Q: What does r2SCAN give for YMgAl [P-62m, No. 189]?
A: The atomic volume is 23.7 Å3/atom.

Task: estimate the r²SCAN+rVV10 result for CsTaO2Cl2 [P-62m, No. 189].
Answer: atomic volume 22.3 Å3/atom

Q: What does r²SCAN+rVV10 give for NaTe3 [P-3c1, No. 165]?
A: The atomic volume is 32.0 Å3/atom.

Task: estimate the r²SCAN+D4 result for NSe2Cl3 [P-1].
Answer: atomic volume 25.1 Å3/atom